When aluminum-site titanium neighboring aluminum-site germanium in aluminium nitride (charge +1, spin 1/2, about Cs symmetry, nucleus: Al with 4 N at 1.85 to 1.94 Å, 3.19 Å from the atom with the most spin, mean of 2 alike) is calculated with r2SCAN on HSE06 geometries (remark: the isotropic part lacks core polarization), the ²⁷Al isotropic hyperfine coupling constant is 5.98 MHz and the axial part b of the aluminum-27 hyperfine interaction (A∥ = A_iso + 2b) is 0.60 MHz.